[GGA-PBEsol] monoclinic ordered FeAl₀.₅Ga₁.₅ (C2) (remark: doubtful): bulk modulus = 135 GPa
[GGA-PBEsol] triclinic ordered Mg₀.₂Cd₀.₈Se₀.₈S₀.₂ (P1): bulk modulus = 53 GPa
[GGA-PBEsol] monoclinic W₃Si₅Ge (C2): bulk modulus = 226 GPa
[LDA] tetragonal KGaGeS₄ (I4̄): bulk modulus = 27 GPa
[HSE] TiAg5 (P4/mmm): bulk modulus = 94 GPa
[MACE-MPA-0+D3(BJ) (machine-learned potential)] CsLaTe2 (R3m): bulk modulus = 27 GPa
[GGA-PBEsol] orthorhombic Mg₃HfZr₂Ir₃Al₃ (Imm2): bulk modulus = 152 GPa
[HSE] trigonal magnesium yttrium aluminum silicide MgYAlSi₂ (P3m1): bulk modulus = 74 GPa
[MACE-MPA-0 (machine-learned potential)] trigonal intermetallic TiRhZn (P3̄m1): bulk modulus = 154 GPa
[HSE] hexagonal lanthanum copper antimonide LaCuSb (P6̄m2): bulk modulus = 76 GPa
[PET-OMat-S (machine-learned potential)] WPdCo (Cmcm): bulk modulus = 245 GPa
[GGA-PBEsol] cubic lithium calcium cobalt hydride LiCaCoH₆ (F4̄3m): bulk modulus = 50 GPa